C_Si near the 4H-SiC(11-20)/SiO2 interface, depth 2.3 Å in 4H-SiC, interface 1; HSE06 (remark: one site in one model; shallow levels aren't counted); q (stable for all EF in the 4H-SiC gap) 0.00 e